[PBEsol] rubidium tetrachloroaurate(III) in P21/c, no. 14: mh* (harmonic average over directions) = 2.619 m0
[SevenNet-0 (machine-learned potential)] CoMo2 in I4/mcm, no. 140: c44 = 34.86 GPa, Hill-averaged Poisson ratio = 0.424, longitudinal acoustic velocity (polycrystalline average) = 5.346 km/s, shear sound speed (polycrystalline) = 1.946 km/s, ΘD (elastic) = 271.6 K
[PET-OMat-S (machine-learned potential)] PdFe3 in P2/m, no. 10: lowest q = 0 optical phonon frequency ν_opt (minus sign if imaginary) = 95.80 cm-1
[GFN1-xTB (tight binding)] ordered AlAs0.8P0.2 in I-4, no. 82: mean atomic volume = 21.6 Å³/atom